- ZnInGaO4 (zinc indium gallium oxide) (R3m, no. 160), Mn_Zn, ordered model, charge +1, 4 unpaired electrons, no free-carrier scattering, 1e20 defects/cm³: r²SCAN + T-matrix and Boltzmann transport (remark: this method missed its lab check on dopants that give free carriers; the defect's scattering is probably a little low; leaves out scattering by the defect's spin or reorientation; the real, disordered material conducts heat much less well) average phonon-defect scattering rate at 0.5 THz due to force-constant changes only 0.012 ns⁻¹, average phonon-defect scattering rate at 1 THz due to force-constant changes only 0.20 ns⁻¹, average phonon-defect scattering rate at 1.5 THz due to force-constant changes only 1.3 ns⁻¹, average phonon-defect scattering rate at 2 THz due to force-constant changes only 3.7 ns⁻¹, average phonon-defect scattering rate at 3 THz due to force-constant changes only 48 ns⁻¹, average phonon-defect scattering rate at 4 THz due to force-constant changes only 30 ns⁻¹
- ZnTe (zinc telluride) (F-43m, no. 216), Si_Te, charge -2, no free-carrier scattering, 1e20 defects/cm³: HSE06 (partly with r²SCAN force constants) + T-matrix and Boltzmann transport (remark: the same calculation in r2SCAN missed its lab check on dopants that give free carriers; the defect's scattering is probably a little low; the change in the bonds probably reaches beyond the atoms calculated) average phonon-defect scattering rate at 0.5 THz due to force-constant changes only 0.027 ns⁻¹, average phonon-defect scattering rate at 1 THz due to force-constant changes only 1.5 ns⁻¹, average phonon-defect scattering rate at 1.5 THz due to force-constant changes only 46 ns⁻¹, average phonon-defect scattering rate at 2 THz due to force-constant changes only 30 ns⁻¹
- beta-Ga2O3 (C2/m, no. 12), Cr_Ga, octahedral Ga site, charge +1, 2 unpaired electrons, no free-carrier scattering, 1e20 defects/cm³: r²SCAN + T-matrix and Boltzmann transport (remark: this method missed its lab check on dopants that give free carriers; the defect's scattering is probably a little low; leaves out scattering by the defect's spin or reorientation; the change in the bonds probably reaches beyond the atoms calculated; the longest shear waves are probably too slow) average phonon-defect scattering rate at 1 THz due to force-constant changes only 0.38 ns⁻¹